First-principles data

compound & space group & method & theoretical smallest direct gap [eV] \\
\hline
Sr$_2$TiSnO$_6$ & P4/mmm & DFT-HSE06 & 4.432 \\